* amorphous SiO2 with 4.1 OH per nm², reaction [C2H3O2]* + Mo(NtBu)2(NMe2)2 → NMe2* + [C2H3O2]Mo(NtBu)2(NMe2) (Mo(NtBu)2(NMe2)2 = bis(tert-butylimido)bis(dimethylamido)molybdenum) at a full inhibitor layer of acetic acid (bound by AcOH + OH* → C2H3O2* + H2O; 3.4 per nm²), 1.45 nm² cell: r²SCAN+rVV10 (remark: not checked against measurements; from a constrained structure, not a true saddle; one patch of a glass that a learned potential made; the slab has a lower form) transition-state energy relative to the separated reactants 0.37 eV, activation energy Ea referenced to the adsorbed state 1.25 eV
* a-HfO2 slab with 6.7 surface OH per nm², reaction O-H* + Hf(NMe2)4 → O-Hf(NMe2)3* + HNMe2 (Hf(NMe2)4 = tetrakis(dimethylamido)hafnium) at a full inhibitor layer of 3-hexyne (bound by hexyne + H* → C6H11*; 2.5 per nm²), 1.19 nm² surface unit cell: ωB97M-V//r²SCAN+rVV10 (remark: not checked against measurements; a surface atom is drawn up, over an unknown barrier; an unconfirmed saddle; one patch of a glass that a learned potential made; the top may be a constrained point on the way into the layer) transition-state energy relative to the separated reactants 0.71 eV, activation energy Ea referenced to the adsorbed state 1.57 eV, TS energy on the inhibited surface relative to that on the uninhibited surface, each at its best site 2.84 eV
* bare TiN(100) slab, reaction Ru(dmbd)(CO)3 → Ru(dmbd)(CO)2* + CO* (Ru(dmbd)(CO)3 = tricarbonyl(2,3-dimethylbutadiene)ruthenium) at a full inhibitor layer of acetylacetone (enol) (bound by Hacac → C5H7O2* + ½ H2; 3.4 per nm²), less one molecule per cell,, 1.78 nm² surface unit cell: rev-vdW-DF2//r²SCAN+rVV10 (remark: not checked against measurements) transition-state energy relative to the separated reactants 1.13 eV, TS energy on the inhibited surface relative to that on the uninhibited surface, each at its best site 1.70 eV, reaction energy from the separated reactants to the adsorbed products -0.01 eV
* bare Mo(110), reaction Mo(CO)6 → Mo(CO)5* + CO* at a full inhibitor layer of trimethoxy(propyl)silane (bound by Si(nPr)(OMe)3 → SiC5H13O2* + CH2O* + ½ H2; 2.0 per nm²), less one molecule per cell,, 1.54 nm² cell: r²SCAN+rVV10 (remark: not checked against measurements; from a constrained structure, not a true saddle; the inhibitors move aside, over an unknown barrier) transition-state energy relative to the separated reactants -5.59 eV, TS energy on the inhibited surface relative to that on the uninhibited surface, each at its best site -0.28 eV
* bare Cu(111) slab, reaction MoO2Cl2 → MoO2Cl* + Cl* at a full inhibitor layer of acetylacetone (enol) (bound by Hacac → C5H7O2* + ½ H2; 2.7 per nm²), 1.48 nm² surface unit cell: r²SCAN+rVV10 (remark: not checked against measurements; from a constrained structure, not a true saddle; the inhibitors move aside, over an unknown barrier; the top may be a constrained point on the way into the layer) transition-state energy relative to the separated reactants -0.66 eV, TS energy on the inhibited surface relative to that on the uninhibited surface, each at its best site 0.71 eV
* amorphous Al2O3 with 7.2 OH per nm², reaction O-H* + MoCp2H2 → O-MoH2(C5H5)* + CpH (MoCp2H2 = bis(cyclopentadienyl)dihydridomolybdenum) at a full inhibitor layer of (dimethylamino)trimethylsilane (bound by SiMe3(NMe2) + H* → SiC3H9* + C2H7N; 2.7 per nm²), 1.11 nm² cell: ωB97M-V//r²SCAN+rVV10 (remark: not checked against measurements; from a constrained structure, not a true saddle; one patch of a glass that a learned potential made; the slab has a lower form) transition-state energy relative to the separated reactants 3.99 eV, activation energy Ea referenced to the adsorbed state 4.76 eV, TS energy on the inhibited surface relative to that on the uninhibited surface, each at its best site 3.06 eV
* Cu2O(100) with 5.6 bridging OH per nm² (a model of copper's native oxide), reaction O-H* + MoCl5 → O-MoCl4* + HCl at a full inhibitor layer of bis(dimethylamino)dimethylsilane (bound by SiMe2(NMe2)2 + H* → SiC4H12N* + C2H7N; 1.4 per nm²), less one molecule per cell,, 1.43 nm² cell: rev-vdW-DF2//r²SCAN+rVV10 (remark: not checked against measurements) transition-state energy relative to the separated reactants -1.67 eV, activation energy Ea referenced to the adsorbed state 0.51 eV, TS energy on the inhibited surface relative to that on the uninhibited surface, each at its best site -0.18 eV, reaction energy from the separated reactants to the adsorbed products -2.10 eV, ΔEr for non-interacting reactants going to non-interacting products -1.79 eV
* bare Ru(0001) slab, reaction [C6H17N2Si]* + HfCp(OMe)3 → OMe* + [C6H17N2Si]Hf(C5H5)(OMe)2* (HfCp(OMe)3 = (cyclopentadienyl)trimethoxohafnium) at a full inhibitor layer of bis(dimethylamino)dimethylsilane (bound by SiMe2(NMe2)2 → SiC6H17N2* + ½ H2; 1.9 per nm²), 1.57 nm² surface unit cell: optB88-vdW//r²SCAN+rVV10 (remark: not checked against measurements; from a constrained structure, not a true saddle) transition-state energy relative to the separated reactants 1.91 eV, activation energy Ea referenced to the adsorbed state 2.82 eV
* bare W(110), reaction Mo(C6H6)2 → C12H11Mo* + H* (by C-H scission) at a full inhibitor layer of acetylacetone (enol) (bound by Hacac → C5H7O2* + ½ H2; 2.7 per nm²), less one molecule per cell,, 1.48 nm² cell: optB88-vdW//r²SCAN+rVV10 (remark: not checked against measurements; a spectator ligand has slipped on or left its metal; a structure isn't fully relaxed; other bonds change too) transition-state energy relative to the separated reactants -1.23 eV, TS energy on the inhibited surface relative to that on the uninhibited surface, each at its best site 1.64 eV, reaction energy from the separated reactants to the adsorbed products -2.03 eV
* low-k organosilicate glass (SiCOH) with a 1:3 CH3:Si ratio (Si30C10O55H30 supercell), reaction Si-CH3 + HCl → Si-Cl + CH4 of one molecule with one Si-CH3 bond, one site picked for a low-lying product, d(Si–C) = 1.84 Å, attacked Si bound to 3 O + 1 C, leaving C to 3 H + 1 Si, ∠Si–C–X = 111°, 111°, 111°: rev-vdW-DF2 on r²SCAN+rVV10 geometries (remark: barely checked against measurements; the glass is a bond-switching model; probably about 0.2 eV too low, to judge by coupled cluster on molecules) transition state energy ETS (referenced to the free gas and pristine glass) 1.77 eV, E_act with respect to the molecule's most favorable state next to the bond 2.21 eV
* beta-Si3N4 (0001) with 6.0 OH and 6.0 NH groups per nm², reaction O-H* + Ru(tmm)(CO)3 → O-Ru(CO)3(tmm·H)* (Ru(tmm)(CO)3 = tricarbonyl(trimethylenemethane)ruthenium) at a full inhibitor layer of (dimethylamino)trimethylsilane (bound by SiMe3(NMe2) + H* → SiC3H9* + C2H7N; 2.0 per nm²), less one molecule per cell,, 1.50 nm² surface unit cell: ωB97M-V//r²SCAN+rVV10 (remark: not checked against measurements; the slab has a lower form) transition-state energy relative to the separated reactants 0.72 eV, activation energy Ea referenced to the adsorbed state 1.49 eV, TS energy on the inhibited surface relative to that on the uninhibited surface, each at its best site -0.11 eV, reaction energy from the separated reactants to the adsorbed products -0.68 eV
* glassy ZrO2, reaction Zr-O + NH3 → Zr-NH2 + H-O of one molecule with one Zr-O bond, local geometry of one bond selected for a low transition state: length 2.02 Å, Zr–O–Zr angles involving it 130° and 132°, 6 O nearest neighbours at the attacked Zr, 3 Zr at the leaving O: r²SCAN+rVV10 (remark: barely checked against measurements; a learned potential made the glass; other bonds change too; probably about 0.2 eV too low, to judge by coupled cluster on molecules; the search is unsure in glasses with a metal; the attacked bond doesn't fully break) transition state energy ETS (referenced to the free gas and pristine glass) 0.53 eV